Computed values

N at the Σ11 (113)[1-10] symmetric tilt grain boundary in fcc Ag, one solute atom per 0.70 nm² by RPBE (remark: the same calculation in r2SCAN missed its lab check) → segregation energy at the most stable site, relative to an interstitial site in bulk Ag (negative = favorable segregation) -0.26 eV